Compound	Symmetry	Functional	Magnetic moment [μB per atom]
cubic Ir2Si	Fm-3m, no. 225	r2SCAN	0.00